bilayer of α-In2Se3 (fourfold side up) on α-In2Se3 (fourfold side down) in AbBcA AbCcA stacking, sites lettered from the bottom, anions in capitals; DFT-LDA (remark: not checked against measurements); energy relative to AbBcA BcAaB stacking: 112.29 meV per unit cell; interlayer distance between facing atomic planes: 3.716 Å
bilayer of α-In2Se3-type Ga2Se3 (fourfold side up) on α-In2Se3-type Ga2Se3 (fourfold side down) with its upper layer shifted 1/6 of the cell's long diagonal from AbBcA AbCcA stacking, sites lettered from the bottom, anions in capitals, AbBcA BcAaB is at 1/3; r2SCAN+rVV10 (remark: not checked against measurements); energy relative to AbBcA BcAaB stacking: 43.52 meV per unit cell; interlayer distance between facing atomic planes: 3.435 Å
a bilayer of α-In2Se3-type In2S3 (fourfold side up) on α-In2Se3-type In2S3 (fourfold side down) midway between AbBcA BcAaB and AbBcA CaBbC stacking, sites lettered from the bottom, anions in capitals; HSE06-D3(BJ) on r2SCAN+rVV10 geometries (remark: not checked against measurements; sensitive to the layer spacing, which this method didn't relax); energy relative to AbBcA BcAaB stacking: 31.97 meV per unit cell